formula, theory, distance to the nearest N atom (at the easiest hop's saddle) [Å], height above the clean surface's outermost atom (at the easiest hop's saddle) [Å], Bader charge (at the easiest hop's saddle) [e], magnitude of its Hirshfeld spin moment (at the easiest hop's saddle) [μB]
one germanium atom adsorbed on the bare (001) face of β-phase Mo2N, rev-vdW-DF2, 2.29, 1.72, 0.02, 0.00